Compound  Symmetry  Case  Method  Remark  Electronic density of states near the Fermi level (within about 0.4 eV) [states/eV per atom]
Sc3Rh4Ga  R-3m  -  DFT (r2SCAN)  doubtful: the average over energy may be far from the value at the Fermi level itself, and can even change the other way  0.303
Rh3S8  R-3  neutral S vacancy (3-fold site), 33-atom cell  HSEsol  -  0.194